Simulation summary

CuPd14Pt in Amm2, no. 38, neutral antisite Pt on the Pd sublattice (site 3 of 7), supercell size: 48 atoms by HISS => average DOS within approximately ±0.4 eV of the Fermi level 1.018 states/eV per atom
CaNi2O5 in Pmmn, no. 59 by r2SCAN+rVV10 => average DOS within approximately ±0.4 eV of the Fermi level 0.237 states/eV per atom, spin polarisation of the electronic states near the Fermi level 26.06 %, maximum atom-resolved spin moment 0.843 μB
TaW3N4 in Pmm2, Mo substituting for W (site 2 of 3), 1 in 12 by r2SCAN => average DOS within approximately ±0.4 eV of the Fermi level 0.434 states/eV per atom
Cd6Ru in Fm-3m, no. 225 by LDA => average DOS within approximately ±0.4 eV of the Fermi level 0.420 states/eV per atom
AgAu4Nb in P4/mmm, no. 123, neutral Au vacancy (next to 8 Au and 4 Nb), supercell size: 24 atoms by r2SCAN => average DOS within approximately ±0.4 eV of the Fermi level 0.503 states/eV per atom
CoITe in Pmmn, no. 59, neutral I vacancy, supercell size: 24 atoms by r2SCAN+rVV10 => average DOS within approximately ±0.4 eV of the Fermi level 0.387 states/eV per atom
GaIr2Zn2 in P4/mbm, no. 127, Sn substituting for Zn, 1 out of 12 by HSE06 => average DOS within approximately ±0.4 eV of the Fermi level 0.211 states/eV per atom
AlCa2Cu4Ge3 in C222, no. 21 by r2SCAN+rVV10 => average DOS within approximately ±0.4 eV of the Fermi level 0.370 states/eV per atom
pyrochlore O7V2Y2, Fe substituting for vanadium, 1 out of 8 by r2SCAN => average DOS within approximately ±0.4 eV of the Fermi level 0.198 states/eV per atom, spin polarisation of the electronic states near the Fermi level 92.75 %, net μ_spin per cell 11 μB, maximum atom-resolved spin moment 3.954 μB
EuFe4P12 in Im-3, no. 204, Mn substituting for Fe, 1 out of 8 by r2SCAN => average DOS within approximately ±0.4 eV of the Fermi level 0.335 states/eV per atom, spin polarisation of the electronic states near the Fermi level 22.56 %, net μ_spin per cell 15.21 μB, maximum atom-resolved spin moment 6.309 μB
BaPPd in P-6m2, no. 187, neutral Pd vacancy, supercell size: 24 atoms by PBEsol (remark: doubtful) => average DOS within approximately ±0.4 eV of the Fermi level 0.620 states/eV per atom
Co2Mo2Ru3 in P3m1, no. 156 by r2SCAN => average DOS within approximately ±0.4 eV of the Fermi level 0.952 states/eV per atom, spin polarisation of the electronic states near the Fermi level -21.12 %, maximum atom-resolved spin moment 2.001 μB
Hg2Rh in P4/mmm, no. 123, Zn substituting for Hg, 1 out of 16 by r2SCAN => average DOS within approximately ±0.4 eV of the Fermi level 0.378 states/eV per atom
U2Ni2Sn in P4/mbm, Co substituting for Ni, 12.5% Co by LDA => average DOS within approximately ±0.4 eV of the Fermi level 2.048 states/eV per atom, spin polarisation of the electronic states near the Fermi level 18.32 %, net μ_spin per cell 4.682 μB, maximum atom-resolved spin moment 0.557 μB
O7WY3 in C222_1, no. 20, N substituting for O (site 2 of 5), 1 out of 28 by vdW-DF2 => average DOS within approximately ±0.4 eV of the Fermi level 0.268 states/eV per atom
MgLaZn2In in I-4m2, neutral La-on-In antisite, 25-atom cell by r2SCAN => average DOS within approximately ±0.4 eV of the Fermi level 0.487 states/eV per atom